DFT results

- La<sub>3</sub>ScSi<sub>2</sub> [Immm]: DFT-r2SCAN resistivity times mean free path along worst axis 41.5 ×10⁻¹⁶ Ω m², spin polarisation of current 20 %
- Sc<sub>2</sub>NbNi<sub>9</sub> [P4/mmm]: DFT-r2SCAN states at the Fermi level 0.34 per eV per atom
- Ag<sub>3</sub>HfCl<sub>8</sub> [C222]: DFT-HSE06 sizes of the largest moments within atomic spheres (Ag) 0.15 μB, sizes of the largest moments within atomic spheres (Cl) 0.14 μB
- Sc<sub>3</sub>Ag<sub>2</sub>Zn [P4/mmm]: DFT-r2SCAN colour CIELAB (L*) 70, colour CIELAB (a*) 7, colour CIELAB (b*) 0.00, colour CIELAB (C*) 7
- antimony (Sb) [Pmma]: r2SCAN+rVV10 electrons per atom (filled shells, Sb 5s) 1.8, band centre from the Fermi level (filled shells, Sb 5s) -9.31 eV, electrons per atom (filled shells, Sb 5p) 3.2, band centre from the Fermi level (filled shells, Sb 5p) -3.31 eV
- BiSb<sub>3</sub> [Pmm2]: r2SCAN+rVV10 reflectance (450 nm) 80 %, reflectance (550 nm) 79 %, reflectance (633 nm) 76 %, reflectance (650 nm) 75 %
- Na<sub>3</sub>MgRu<sub>2</sub>O<sub>6</sub> [P-1]: DFT-r2SCAN net magnetic moment 0.00 μB per atom
- BaCo<sub>4</sub>Sn<sub>12</sub> [Im-3]: DFT-r2SCAN calculated band gap 0.00 eV